First-principles data

Crystal & Case & Method & Remark & Barrier height ΔE‡ above the adsorbed pre-reaction complex [eV] & ETS (relative to separated reactants) [eV] & Reverse barrier from the adsorbed products [eV] & ΔE_overall (maximum of later-state minus earlier-state energy, incl. desorption) [eV] \\
\hline
H-covered Ge(111) with one adatom bound to each topmost Ge & etch step (*Ge)3GeH + HCl(g) → (*Ge)3GeCl + H2(g) (HCl replacing H), computational cell spanning 1.25 nm² in the surface plane & rev-vdW-DF2//r2SCAN+rVV10 & r2SCAN+rVV10 missed its lab check on barriers & 1.04 & 0.88 & 1.71 & 1.04 \\